{"formula": "SnZrPtSTe4Se", "sg": "No. 8", "xc": "r²SCAN", "θ_D^el [K]": 163.8}
{"formula": "GaSiO3", "sg": "No. 162", "case": "(11-20) surface, 9.4 Å thick film", "xc": "HSE", "ionisation energy [eV]": 8.19}
{"formula": "CsLiPbSe2", "sg": "No. 12", "case": "(010) surface, 9.0 Å thick film", "xc": "HSE", "calculated band gap E_g [eV]": 2.56}
{"formula": "FeRh6Pt", "sg": "P4/mmm", "case": "Ni substituting for Fe, 1 in 4", "xc": "GGA-PBEsol", "N(E) within ~0.4 eV of E_F [states/eV per atom]": 1.356, "spin polarization around the Fermi energy [%]": 3.96, "net spin magnetisation per cell [μB]": 2.4, "largest atomic spin magnetic moment [μB]": 2.813}